Simulation summary

## B_Ta in a-Ru₃₇Ta₃₇N₂₆, mean over sites
RPBE on r²SCAN geometries results
remark: not checked against measurements; a learned potential made the glass; some hops differ from the host atom's; only 1 site gave a value; sites were chosen for an easy hop of the host's atom
defect-pair binding energy with a neighbouring V_Ta (positive: attractive, negative: repulsive): 0.54 eV
vacancy-mechanism activation energy referenced to Ta self-diffusion, ΔE_m − E_b with E_b positive for attraction: -1.62 eV

## O vacancy with added N near the amorphous HfO₂/amorphous SiO₂ interface (model 2), 0.3 Å into the amorphous HfO2 from interface 1
HISS results
remark: one site in one model; a metastable level in HSE06; a nearby site is lower; a lower state of another sort isn't counted; the same calculation in HSE06 missed its lab check
thermodynamic transition level ε(+3/+2) relative to the valence band maximum of amorphous HfO₂: 1.50 eV

## α-cristobalite SiO₂(101) with 4.9 Q³ silanols/nm², O atom (in C6H15O6Si; bonded to C and Si; accepting an H bond from O; one of 3 alike) of the adsorbed product of the step O-Si(OEt)3* + O3 → O-Si(OEt)2(OCHMe-OOOH)* (earlier: Si(OEt)4 binds at O-H and loses OEt as EtOH), coverage 0.61 per nm²
r²SCAN on r²SCAN+rVV10 geometries results
remark: the product may have lower forms
Bader atomic charge q(O) in the electronic ground state: -1.39 e
Bader charge of O with the core hole (hole charge included): -0.79 e
core-hole-induced increase in the adsorbate's Bader electron count (overestimates CT): 0.10
spread of the O 1s initial-state shifts across like atoms (highest minus lowest): 0.23 eV

## anatase titanium dioxide, Ti-site vanadium, net spin 0 μB at charge +1 and 1 μB at charge 0
HISS results
remark: the host also self-traps holes; such values missed their lab check
vertical emission energy for radiative hole capture at charge state 0: 1.07 eV
vertical optical ionization energy, hole to the valence band, initial charge state +1: 3.36 eV

## an adatom of Ga on free-standing monolayer 2H-MoTe2
hybrid DFT (HSE06) results
remark: not checked against measurements
binding energy of the free neutral atom to the sheet (positive if bound): 1.21 eV

## Sb adatom at a close-packed Rh(100) step
DFT (PBEsol) results
d(Rh)_min at the bottom of the step: 2.66 Å
Bader charge at the step's foot: 0.44 e
magnitude of the Hirshfeld-partitioned spin moment at the step foot: 0.00 μB

## Ir (iridium) in Fm3̄m, random distribution of Cu on the Ir sublattice, 12.0 per 100 lattice sites
DFT (PBEsol) results
root-mean-square displacement of atoms from their ideal lattice positions: 0.02 Å
greatest principal strain in any simulation cell with respect to the perfect crystal of equal volume, uncertain by ≤2 points: 0.1 %

## alpha-alumina in R3̄c, Al-site Zn next to O-site C, charge +2, C1 symmetry, atom: the defect's C, with 2 O, 1 Zn and 1 Al as neighbours
DFT (r2SCAN) results
on-site force constant along the stiffest axis (all other atoms fixed): 33.6 eV/Å²
middle eigenvalue of the on-site force-constant matrix with all other atoms held fixed: 25.0 eV/Å²
smallest eigenvalue of the on-site force-constant matrix with all other atoms held fixed: 14.0 eV/Å²

## hydroxylated β-Ga2O3(010), with 5.8 terminal OH and 5.8 bridging OH per nm², reaction OH* + EtOH → OEt* + H2O (surface group's replacement), 1.37 nm² cell
RPBE//r²SCAN+rVV10 results
remark: not checked against measurements
adsorption energy before reaction (negative if bound): -0.01 eV
energy of reaction between isolated reactants and isolated products: 0.33 eV
reaction energy excluding product desorption (separated reactants to adsorbed products): -0.01 eV
energy required to desorb the gaseous product: 0.34 eV

## O_i in the interfacial region of Al₂O₃ on Si(001), 5.2 Å into the amorphous Al2O3 from interface 2, the lower (001) face of Si against Al2O3, bonded to 2 Al + 1 O at charge 0, bonded to 3 Al at charge -2
TASK results
remark: one site in one model; one charge is only metastable; its depth differs with its charge; the same calculation in HSE06 missed its lab check
E_t − E_v (0/-2), Si: -1.71 eV

## diamond cubic Si in Fd-3m, Rh on Si's site, neutral, 1 unpaired electron, 1e20 defects/cm³
PBEsol (partly with r²SCAN force constants) + T-matrix and Boltzmann transport results
remark: the same calculation in r2SCAN missed its lab check; leaves out scattering by the defect's spin or reorientation; rough, as its electronic state depends on the k-points
κ_lat at room temperature with the defects modeled as pure mass disorder: 70.7 W/m-K
phonon thermal conductivity at room temperature with defect-induced force-constant changes but no mass difference: 53.4 W/m-K

## 3C-SiC in F-43m, Au on Si's site, 3C polytype, charge -1, spin 1, about C3v symmetry, nucleus: C with 4 Si at 1.87 to 1.90 Å, 4.78 Å from the atom with the most spin, mean of 6 alike
hybrid DFT (HSE06) results
remark: the ground state is unsure
A(¹³C) principal value (smallest in magnitude): 7.22 MHz
principal ¹³C hyperfine coupling constant of intermediate magnitude: 7.24 MHz
largest-magnitude principal component of the carbon-13 HFC tensor: 12.4 MHz
core contribution to A_iso(¹³C): -1.68 MHz

## zinc-blende gallium arsenide in F4̄3m, As interstitial, net spin 1 μB at charge 0 and 0 μB at charge -1, in a metastable form at charge 0
DD-r²SCAN results
remark: such values missed their lab check
FWHM at 0 K of the luminescence from hole capture by a centre of charge -1: 0.11 eV

## gas-phase dissociative ionization e⁻ + La(NH2)(NMe2)2 → La(NMe2)2⁺ + NH2 + 2 e⁻
ωB97M-V//ωB97X-D3(BJ) results
remark: not checked against measurements
thermodynamic threshold (T = 0 K): 8.60 eV

## non-crystalline In-Zn oxide of metal composition In:Zn = 5:1, In atom (bonded to 6 O; 2.86 Å from the defect) at interstitial H (charge -1; as a hydroxyl; nearest metals In at 2.5 Å, In at 2.5 Å, In at 2.6 Å, In at 2.9 Å and In at 2.9 Å)
HSE06 on r²SCAN geometries results
remark: such values missed their lab check, which had only other elements; a learned potential made the glass; the structure isn't a minimum in HSE06; it may ionize in a larger cell; metals trap two of the electrons, and in HSE06 such forms are almost never as stable as charge +1; includes a lasting rearrangement of the glass
QCC C_Q for In-115: 407 MHz

## a regular Al-O bond near the interface of Al2O3 on As-terminated In0.5Ga0.5As(001), 1.0 Å into the amorphous Al2O3 from interface 1, the upper As-terminated (001) face of In0.5Ga0.5As against Al2O3, total charge 0, reaction: Al-O + HCl → Al-Cl + H-O
RPBE results
remark: one path at one site in one model; the bonds that change differ from those named; an end point may not be fully relaxed; the path dips below its start; not checked against measurements
IS energy referenced to the separated reactants, neutral site and gas-phase HCl: 1.57 eV